First-principles data

Crystal, Space group, System, Method, Remark, Result
InSbTe2, -, "Se on the Te site (5-fold site) in a sheet, 1/16 substitution", v2-sregTM, -, vacuum work function 3.98 eV
WRu2Ga, P4/mmm, "(110) surface, 6.3 Å film", PBEsol, -, specific surface energy 2.50 J/m2
Sn3Ge3Si2, No. 6, -, r²SCAN+SOC, -, theoretical HOMO-LUMO gap 0.000 eV
AgCu2, I4/mmm, -, rev-vdW-DF2, -, "near-Fermi-level density of states (DOS, window half-width ≈ 0.2 eV) 0.286 states/eV per atom; average electron speed at the Fermi level 10.39 10⁵ m/s"
GaAlBAs3, No. 6, "S on the As site (site 6 of 6), 1/24 substitution", HSE06, doubtful: it includes the strain energy of another functional's geometry, energy of substitution 1.20 eV
Hf2GaN, R-3m, "(11-20) surface, 4.8 Å film", r2SCAN, -, specific surface energy 1.99 J/m2
AuAg2SiSe4, No. 121, "Sb on the Si site, 1/4 substitution", BLYP, -, "near-Fermi-level density of states (DOS, window half-width ≈ 0.4 eV) 0.470 states/eV per atom"
In4NP2As, No. 8, -, PBEsol, -, cell volume per atom 23.2 A^3/atom
AgCu2Al4, No. 166, "neutral Ag vacancy defect, 28-atom simulation cell", MS-B86bl, -, "near-Fermi-level density of states (DOS, window half-width ≈ 0.4 eV) 0.287 states/eV per atom"
La2ScTiO6, No. 14, "(010) surface, film thickness 5.7 Å", PBEsol+DMFT, -, maximum long-time d-shell magnetic moment in the paramagnetic phase 0.875 μB; largest instantaneous d-shell moment m_inst 1.349 μB
Ca2CdI6, C2/m, "neutral Ca vacancy, 27-atom cell, from the pure elements", r²SCAN+D3(BJ), -, ΔE_f 7.18 eV
Hf2ZrTiS8, No. 6, -, rev-vdW-DF2, -, directionally averaged hole effective mass (harmonic mean) 0.644 mₑ